The (10-11) surface of SnNbSe2 (#194) (terminated by half a plane of Sn, with Se beneath) was studied in DFT-r2SCAN, where its Δz of surface Sn (positive away from the slab center) equals -0.61 angstrom.
A random alloy of InGaAs (In fraction 0.244) (#216) was studied in r²SCAN+rVV10, where its formation enthalpy equals -0.41 eV/atom.
Within r²SCAN with HSE06 band edges, a Ga vacancy (V_Ga) in wurtzite GaP (#186) (in the growth that favours it most) (remark: further charges may be stable) is found to have a ΔE_f(q = +1) with the Fermi energy at the VBM of 2.60 eV, a ΔE_f(q = 0) with the Fermi energy at the VBM of 3.60 eV, a ΔE_f(q = -1) with the Fermi energy at the VBM of 4.34 eV, a ΔE_f(q = -2) with the Fermi energy at the VBM of 4.89 eV and a ΔE_f(q = -3) with the Fermi energy at the VBM of 6.10 eV.
Within DFT-HSE06, the (100) surface of Tl2Au2P2Se6 (C2/m) (ending in Tl over Se and 2 Se, from the bulk band edges) is found to have a CBM depth below vacuum of 3.58 eV.
Within DFT-r2SCAN, the (010) surface of α-Ga4GeO8 (#12) (Ga4GeO8-terminated, with Ga4GeO8 beneath) is found to have a Δz of surface Ga (positive away from the slab center) of -0.22 angstrom and a Δz of surface Ge (positive away from the slab center) of -0.37 angstrom.
Within r²SCAN+U, the (111) surface of Mg5CoO6 (#12) (Mg2O2-terminated, with MgCoO2 beneath) is found to have a surface energy per unit area of 1.74 J/m².
The (010) surface of Ge3F8 (#14) (terminated by 2 F, with GeF beneath) was studied in r²SCAN+rVV10, where its surface energy per unit area equals 0.44 J/m².
Within DFT-r2SCAN, the (101) surface of LaNi2Sn2 (I4/mmm) (ending in half a plane of La over Ni) is found to have an E_vac − E_F of 3.30 eV.